Computed values

Task: estimate the ωB97M-V/C-PCM//B3LYP-D4 result for the wet-etch step in which aqueous HF2⁻ breaks the Ti-O bond of the TiO2 cluster model Ti(OH)3-OTi(OH)3 (3 additional explicit water molecules, 1 M etchant, pathway in which the metal first binds the incoming group) (remark: this method missed its lab check; the change with temperature is unreliable; the metal has fewer neighbors than in many solids, so may react far more easily than its film; the metal may hold too few waters; ωB97M-V's barriers on metals are below measured ones; forms with a further bridge, which can be much lower, were left out).
Answer: log10 of the Eyring rate constant per bond (s⁻¹) at 80 °C and 1 M etchant 8.6

Q: What does rev-vdW-DF2 give for the reaction Ru(Me-amd)(CO)* → Ru(CO)* + Me-amd* on Al/Ru-terminated RuAl(110) (Me-amd: N,N'-dimethylacetamidinate)?
A: The breaking Ru-N bond distance at the TS is 2.96 Å, the abs(ν_imag) at the TS, rigid slab is 112 cm^-1, the net atomic Bader charges summed over the adsorbate in the transition state is -1.88 e and the ZPE(TS) − ZPE(reactant state) is -0.01 eV.

Q: What does LAK with a full core hole on r2SCAN geometries give for an O atom (neighbours Zn at 2.02 Å (which has 5 O), In at 2.03 Å (5 O), In at 2.05 Å (6 O)) in amorphous indium gallium zinc oxide with an atomic ratio of In:Ga:Zn = 5:1:3 (defect-free quenched configuration #5, spectral broadening 1 eV, measured ZnO peak used as the energy calibration standard) (remark: not checked against measurements; a learned potential made the glass)?
A: The absolute height of the 1st of 3 peaks in the oxygen K-edge absorption spectrum is 0.96 Mb, the oxygen K-edge photoabsorption cross section at peak 2 of 3 is 0.77 Mb and the σ_abs at the 3rd of 3 O K-edge peaks is 0.55 Mb.

Q: What does r2SCAN ΔSCF on HSE06 geometries give for an O atom (bonded to 3 Hf at 2.01 to 2.21 Å; 0.3 Å from the defect's centre; 3.2 Å into the amorphous HfO2 from the SiO2/HfO2 interface nearest the channel's upper face) at an O vacancy (charge +2; 3.5 Å into the amorphous HfO2 from the SiO2/HfO2 interface nearest the channel's upper face) in a stack of HfO2/SiO2 on Si(001) (remark: atoms' shifts narrowly missed their lab check; one small model of the interface; atoms move off their sites; the defect has rebonded away from its first site; a final state kept from drawing electrons into an empty level; includes this model's interface dipole)?
A: The O 1s binding energy shift with respect to the average peak position within the amorphous SiO2 on top of the channel without the defect is -1.00 eV.

Q: What does r2SCAN molecular dynamics give for one impact of a neutral 50 eV Ar atom on Si0.5Ge0.5(100)-(2×1), with one Cl on each dimer atom (incident at 55° from the normal, on a line that passes 1.64 Å from Cl 2.0 Å above the top and 1.44 Å from Cl 1.9 Å above the top, slab at 0 K, depths below the host's highest atom, negative above it) (remark: one trajectory, not a mean)?
A: The depth z of the projectile 26.8 fs into the simulation is -3.23 Å, the depth z of the projectile 31.2 fs into the simulation is -3.03 Å, the depth z of the projectile 38.9 fs into the simulation is -2.76 Å, the depth z of the projectile 46.4 fs into the simulation is -2.70 Å, the depth z of the projectile 63.3 fs into the simulation is -2.87 Å and the depth z of the projectile 81.2 fs into the simulation is -3.41 Å.

Q: What does PBEsol on HSE06 geometries give for a W dopant on a Hf site in HfZrO4 (HZO) in Pc (polar orthorhombic phase, Hf and Zr in alternate (001) planes, charge +1, spin 1/2, about C1 symmetry, nucleus: Zr with 7 O at 2.02 to 2.27 Å, 3.42 Å from the atom with the most spin) (remark: hardly checked against measurements for such a metal; the isotropic part lacks core polarization)?
A: The Zr-91 spin-dipolar hyperfine constant A_dip (A∥ = A_iso + 2A_dip) is -0.89 MHz.

Q: What does HSE06 ΔSCF on r2SCAN geometries give for an O atom (neighbours Ga at 1.81 Å (which has 4 O), Zn at 2.05 Å (4 O), In at 2.16 Å (6 O)) in amorphous indium gallium zinc oxide with an atomic ratio of In:Ga:Zn = 2:1:3 (quenched sample no. 5, free of defects) (remark: not checked against measurements; a learned potential made the glass)?
A: The EB(O 1s) − ⟨EB(O 1s, defect-free film)⟩ is -0.19 eV.

Task: estimate the HSE06 on r2SCAN geometries result for a Zn atom (bonded to 4 O at 1.88 to 2.14 Å) in gallium zinc oxide (amorphous, 2 Ga per 1 Zn) (quenched sample no. 6, free of defects) (remark: such values missed their lab check; a learned potential made the glass; the sign means little, as η is near 1).
Answer: C_Q (e²qQ/h) of ⁶⁷Zn -28.0 MHz

Task: estimate the r2SCAN+rVV10 result for amorphous Si3N4 with NH2 and NH (rearranged, 6.9 HF adsorbed per nm²) (1.16 nm² surface cell) (remark: a rebuilt layer, which a real surface needn't reach; one patch of a glass that a learned potential made; the starting surface has a lower form).
Answer: average Bader atomic charge before the modification, for lifted surface N bonded to 2 of the added H -2.19 e, average Bader charge after modification on lifted surface N bonded to 2 added H -1.36 e, ⟨d(N–Si)⟩ before modification (unbroken back bonds, lifted surface N bound to 2 added H) 1.728 Å and mean intact N–Si back-bond length after modification for a raised surface N atom bound to 2 added H 1.695 Å

Q: What does r²SCAN give for a Zn atom (bonded to 4 O; 3.75 Å from the defect) at an O vacancy (charge 0; the missing O was bonded to 2 Ga and 1 Zn; nearest metals Ga at 1.0 Å, Ga at 2.0 Å, Zn at 2.4 Å, Zn at 3.1 Å and Zn at 3.6 Å) in amorphous indium gallium zinc oxide with an atomic ratio of In:Ga:Zn = 1:3:6 (remark: not checked against measurements; a learned potential made the glass; with the core hole its sign may differ)?
A: The Zn 1s XPS binding energy shift (initial-state approximation) referenced to the mean of all Zn sites in the defect-free film is -0.54 eV and the initial-state Zn 1s core-level binding energy shift relative to the same atom in the defect-free structure is -0.31 eV.

Task: estimate the r2SCAN+rVV10 result for an Ar interstitial defect in BiSbTe3 in P2/m (chemically ordered alloy).
Answer: Bader charge of the Ar atom in charge state 0 -0.11 e

Task: estimate the PBEsol on r2SCAN geometries result for Ir diffusion via vacancies in ZrC (zirconium monocarbide) in Fm-3m (C-site substitutional–vacancy pair, vacancy also on the C site) (remark: not checked against measurements; activation energies built on it missed their lab check).
Answer: 3D migration barrier 2.56 eV and highest transition-state energy among the impurity hops, referenced to the ground-state impurity–vacancy complex 1.05 eV

Task: estimate the HSE06-D3//r2SCAN+rVV10 result for WCl5 on anatase TiO2(101) after fluorination to 5.2 terminal and 5.2 bridging F per nm² (undissociated, 0.86 molecules/nm²) (remark: not checked against measurements; the program warned about an electronic state; the gap nearly closes, so it's sensitive to the cell and method).
Answer: adsorption energy (negative if bound) -0.75 eV

Q: What does r2SCAN + T-matrix and Boltzmann transport give for a Pt dopant on a Zn site in ZnO (zinc(II) oxide) (neutral defect with 2 unpaired electrons, Pt moved off its site, 1 × 10²⁰ defects per cm³) (remark: this method missed its lab check; leaves out scattering by the defect's spin or reorientation; rough, as an atom is too loosely held to be harmonic)?
A: The mean phonon-defect scattering rate at 1.5 THz (mass perturbation only) is 9.8 ns⁻¹, the mean phonon-defect scattering rate at 2 THz (mass perturbation only) is 82 ns⁻¹, the mean phonon-defect scattering rate at 3 THz (mass perturbation only) is 29 ns⁻¹ and the mean phonon-defect scattering rate at 4 THz (mass perturbation only) is 26 ns⁻¹.

Task: estimate the ωB97X-D3(BJ) result for the gas-phase ligand exchange MoHCl3 + BH3 → MoH2Cl2 + BH2Cl.
Answer: newly formed Mo–H bond distance in product 1 1.67 Å, Mayer bond order between the newly bonded Mo and H atoms in the first product 0.98 and charge on Mo in the first product from Hirshfeld population analysis 0.56 e

Q: What does r2SCAN+rVV10 give for the reaction Ge-O + HCl → Ge-Cl + H-O of one molecule with one Ge-O bond in GeO2 in the amorphous state (local geometry of one site selected for a low transition state: Ge–O 1.75 Å, Ge–O–Ge 119°, 4 O nearest neighbours at the attacked Ge, 2 Ge at the leaving O) (remark: barely checked against measurements; a learned potential made the glass; other bonds change too; probably about 0.2 eV too low, to judge by coupled cluster on molecules; the highest of 3 saddles; a higher saddle may lie on the way)?
A: The energy of the transition state with respect to the separated reactants (free molecule and glass) is -0.07 eV and the barrier height from the molecule's lowest-energy configuration adjacent to the bond is 0.41 eV.